First-principles data

monoclinic BaSrO4 [C2/m] by sX-LDA => photon energy at which the absorption coefficient reaches 10 μm⁻¹ 5.939 eV, power reflection coefficient at 589 nm 8.646 %, 589 nm refractive index 1.833, Im(ñ) at 589 nm 0.000, 193 nm refractive index 2.134, Im(ñ) at 193 nm 0.301
rhombohedral cesium hexafluoroiodate(V) [R-3m] by r2SCAN => photon energy at which the absorption coefficient reaches 10 μm⁻¹ 4.320 eV, power reflection coefficient at 589 nm 6.728 %, 589 nm refractive index 1.700, Im(ñ) at 589 nm 0.000, 193 nm refractive index 1.623, Im(ñ) at 193 nm 0.000
tetragonal BaLu2PdO5 [P4/mbm], on the lattice of BaLa2PdO5 by HSE06 => photon energy at which the absorption coefficient reaches 10 μm⁻¹ 4.662 eV, power reflection coefficient at 589 nm 13.06 %, 589 nm refractive index 2.132, Im(ñ) at 589 nm 0.000, 193 nm refractive index 2.147, Im(ñ) at 193 nm 0.912
ZnGa2S2TeSe [P1], +0.8% uniaxial strain along [001] by PBEsol => photon energy at which the absorption coefficient reaches 10 μm⁻¹ 2.308 eV, power reflection coefficient at 589 nm 30.99 %, 589 nm refractive index 3.496, Im(ñ) at 589 nm 0.225, 193 nm refractive index 1.819, Im(ñ) at 193 nm 2.250
stannite-type copper zinc germanium sulfide, +1.5% shear strain between [001] and [100] by SOGGA => photon energy at which the absorption coefficient reaches 10 μm⁻¹ 1.581 eV, power reflection coefficient at 589 nm 27.12 %, 589 nm refractive index 3.000, Im(ñ) at 589 nm 0.681, 193 nm refractive index 2.470, Im(ñ) at 193 nm 1.989 [experimental value: unstrained Cu2ZnGeS4 (phase not stated): refractive index 2.65 (at 886 nm, at photon energy 1.4 eV)]
rhombohedral CsRbO8BrCl [R3m] by rMGGAC => photon energy at which the absorption coefficient reaches 10 μm⁻¹ 6.613 eV, power reflection coefficient at 589 nm 4.712 %, 589 nm refractive index 1.554, Im(ñ) at 589 nm 0.000, 193 nm refractive index 1.897, Im(ñ) at 193 nm 0.018
orthorhombic V2Se5 [Pmmn] by HSE06+D3 => photon energy at which the absorption coefficient reaches 10 μm⁻¹ 1.368 eV, power reflection coefficient at 589 nm 27.69 %, 589 nm refractive index 2.921, Im(ñ) at 589 nm 0.885, 193 nm refractive index 1.278, Im(ñ) at 193 nm 1.315
trigonal Ba3As2S8 [P-3m1], -1.5% biaxial strain in the (0001) plane by PBEsol => photon energy at which the absorption coefficient reaches 10 μm⁻¹ 2.826 eV, power reflection coefficient at 589 nm 23.50 %, 589 nm refractive index 2.864, Im(ñ) at 589 nm 0.210, 193 nm refractive index 2.144, Im(ñ) at 193 nm 2.237
beta-tin monosulfide [Cmcm], -1.6% uniaxial strain along [010] by rev-vdW-DF2 => photon energy at which the absorption coefficient reaches 10 μm⁻¹ 1.247 eV, power reflection coefficient at 589 nm 55.99 %, 589 nm refractive index 5.246, Im(ñ) at 589 nm 2.944, 193 nm refractive index 0.960, Im(ñ) at 193 nm 2.038 [experimental value: unstrained SnS (orthorhombic): refractive index 3.6 (single crystal, infrared, extrapolated to zero wavelength, excluding lattice and free-carrier parts, infrared reflection)]
stannite silver zinc tin sulfide by AK13 => photon energy at which the absorption coefficient reaches 10 μm⁻¹ 2.541 eV, power reflection coefficient at 589 nm 20.16 %, 589 nm refractive index 2.587, Im(ñ) at 589 nm 0.307, 193 nm refractive index 2.154, Im(ñ) at 193 nm 1.436
hexagonal strontium oxide [P6_3/mmc], -1% biaxial strain in the (11-20) plane by HSE06 => photon energy at which the absorption coefficient reaches 10 μm⁻¹ 5.322 eV, power reflection coefficient at 589 nm 9.030 %, 589 nm refractive index 1.859, Im(ñ) at 589 nm 0.000, 193 nm refractive index 2.241, Im(ñ) at 193 nm 0.325 [experimental value: unstrained SrO (rock-salt, Fm-3m): refractive index 1.87 (at 589 nm)]
Sr2OTe [P4/nmm] by r2SCAN => photon energy at which the absorption coefficient reaches 10 μm⁻¹ 3.483 eV, power reflection coefficient at 589 nm 16.66 %, 589 nm refractive index 2.380, Im(ñ) at 589 nm 0.000, 193 nm refractive index 1.876, Im(ñ) at 193 nm 1.669
monoclinic mercury(II) cyanamide [P2_1/c], -1.5% biaxial strain in the (001) plane by rev-vdW-DF2 => photon energy at which the absorption coefficient reaches 10 μm⁻¹ 2.881 eV, power reflection coefficient at 589 nm 19.82 %, 589 nm refractive index 2.605, Im(ñ) at 589 nm 0.010, 193 nm refractive index 2.059, Im(ñ) at 193 nm 1.243
orthorhombic Cs2Cu2HfTe4 [C222] by B1WC => photon energy at which the absorption coefficient reaches 10 μm⁻¹ 2.831 eV, power reflection coefficient at 589 nm 21.93 %, 589 nm refractive index 2.761, Im(ñ) at 589 nm 0.002, 193 nm refractive index 1.962, Im(ñ) at 193 nm 1.455
trigonal MgSc2SnO6 [P-3m1] by HSE06+D3 => photon energy at which the absorption coefficient reaches 10 μm⁻¹ 5.093 eV, power reflection coefficient at 589 nm 10.04 %, 589 nm refractive index 1.927, Im(ñ) at 589 nm 0.013, 193 nm refractive index 2.186, Im(ñ) at 193 nm 0.383
tetragonal barium zirconate [I4/mcm], +4.5% shear strain between [100] and [001] by HSE06 => photon energy at which the absorption coefficient reaches 10 μm⁻¹ 5.392 eV, power reflection coefficient at 589 nm 13.30 %, 589 nm refractive index 2.148, Im(ñ) at 589 nm 0.000, 193 nm refractive index 2.781, Im(ñ) at 193 nm 0.596
Mg4SSe2Te [Fmm2] by BLYP => photon energy at which the absorption coefficient reaches 10 μm⁻¹ 3.630 eV, power reflection coefficient at 589 nm 17.54 %, 589 nm refractive index 2.441, Im(ñ) at 589 nm 0.000, 193 nm refractive index 1.989, Im(ñ) at 193 nm 1.743
rhombohedral Cs6BiSbSe6 [R3m], on the lattice of Cs6BiSbTe6 by HSE06 => photon energy at which the absorption coefficient reaches 10 μm⁻¹ 3.110 eV, power reflection coefficient at 589 nm 13.42 %, 589 nm refractive index 2.156, Im(ñ) at 589 nm 0.000, 193 nm refractive index 1.650, Im(ñ) at 193 nm 1.132
chalcopyrite CuGaSe2 [I-42d], +1.6% biaxial strain in the (110) plane, other dimensions held by PBEsol => photon energy at which the absorption coefficient reaches 10 μm⁻¹ 1.381 eV, power reflection coefficient at 589 nm 32.83 %, 589 nm refractive index 3.036, Im(ñ) at 589 nm 1.338, 193 nm refractive index 2.010, Im(ñ) at 193 nm 2.159 [experimental value: unstrained CuGaSe2 (I-42d): refractive index 2.74 (single crystal, at 2480 nm)]
trigonal CuAlW2O8 [P-3m1] by PBEsol0 => photon energy at which the absorption coefficient reaches 10 μm⁻¹ 4.780 eV, power reflection coefficient at 589 nm 10.20 %, 589 nm refractive index 1.939, Im(ñ) at 589 nm 0.000, 193 nm refractive index 2.121, Im(ñ) at 193 nm 0.132
S [P-1], at 1 GPa by r2SCAN+D3(BJ) => photon energy at which the absorption coefficient reaches 10 μm⁻¹ 2.892 eV, power reflection coefficient at 589 nm 20.52 %, 589 nm refractive index 2.656, Im(ñ) at 589 nm 0.000, 193 nm refractive index 1.911, Im(ñ) at 193 nm 0.883 [experimental value: S (Fddd) at ambient pressure: refractive index 2.038 (native sulphur)]
trigonal Mg2SiS4 [P-3m1] by TPSSh => photon energy at which the absorption coefficient reaches 10 μm⁻¹ 4.977 eV, power reflection coefficient at 589 nm 15.19 %, 589 nm refractive index 2.278, Im(ñ) at 589 nm 0.000, 193 nm refractive index 3.075, Im(ñ) at 193 nm 1.098
Mg3SSe2 [Immm] by DD-RSH-CAM => photon energy at which the absorption coefficient reaches 10 μm⁻¹ 5.007 eV, power reflection coefficient at 589 nm 16.98 %, 589 nm refractive index 2.402, Im(ñ) at 589 nm 0.000, 193 nm refractive index 3.602, Im(ñ) at 193 nm 1.846
InGa3AsSb3 [Amm2] by r2SCAN => photon energy at which the absorption coefficient reaches 10 μm⁻¹ 1.541 eV, power reflection coefficient at 589 nm 42.04 %, 589 nm refractive index 4.204, 193 nm refractive index 0.874, Im(ñ) at 193 nm 2.362
CsClF6 [R-3] by mBJ => photon energy at which the absorption coefficient reaches 10 μm⁻¹ 3.888 eV, power reflection coefficient at 589 nm 7.354 %, 589 nm refractive index 1.744, Im(ñ) at 589 nm 0.000, 193 nm refractive index 1.644, Im(ñ) at 193 nm 0.000
AlAsSiS [P3m1] by r2SCAN+D3(BJ) => photon energy at which the absorption coefficient reaches 10 μm⁻¹ 2.892 eV, power reflection coefficient at 589 nm 26.70 %, 589 nm refractive index 3.138, Im(ñ) at 589 nm 0.001, 193 nm refractive index 2.554, Im(ñ) at 193 nm 2.171
orthorhombic Ca4TeSF4 [Cmmm], +1.2% uniaxial strain along [010] by r2SCAN => photon energy at which the absorption coefficient reaches 10 μm⁻¹ 3.634 eV, power reflection coefficient at 589 nm 13.70 %, 589 nm refractive index 2.175, Im(ñ) at 589 nm 0.000, 193 nm refractive index 1.770, Im(ñ) at 193 nm 1.857
hexagonal Mg2In2O5 [P6_3/mmc] by TASK => photon energy at which the absorption coefficient reaches 10 μm⁻¹ 4.609 eV, power reflection coefficient at 589 nm 7.537 %, 589 nm refractive index 1.757, Im(ñ) at 589 nm 0.000, 193 nm refractive index 1.770, Im(ñ) at 193 nm 0.351
PO2 [Im-3] by TASK => photon energy at which the absorption coefficient reaches 10 μm⁻¹ 5.063 eV, power reflection coefficient at 589 nm 8.023 %, 589 nm refractive index 1.790, Im(ñ) at 589 nm 0.000, 193 nm refractive index 1.590, Im(ñ) at 193 nm 0.791
orthorhombic K2CuAgHf2Se6 [Amm2] by HSE06 => photon energy at which the absorption coefficient reaches 10 μm⁻¹ 2.608 eV, power reflection coefficient at 589 nm 26.55 %, 589 nm refractive index 3.113, Im(ñ) at 589 nm 0.189, 193 nm refractive index 2.335, Im(ñ) at 193 nm 1.619
hexagonal quicklime [P6_3mc] by PBEsol => photon energy at which the absorption coefficient reaches 10 μm⁻¹ 4.718 eV, power reflection coefficient at 589 nm 10.12 %, 589 nm refractive index 1.933, Im(ñ) at 589 nm 0.000, 193 nm refractive index 1.919, Im(ñ) at 193 nm 1.322 [experimental value: CaO (cubic, Fm-3m): refractive index 1.838 (at 589 nm, 298 K)]
MgGeF6 [P-31c], on the lattice of MgTiF6 by r2SCAN => photon energy at which the absorption coefficient reaches 10 μm⁻¹ 7.626 eV, power reflection coefficient at 589 nm 2.769 %, 589 nm refractive index 1.399, Im(ñ) at 589 nm 0.000, 193 nm refractive index 1.516, Im(ñ) at 193 nm 0.000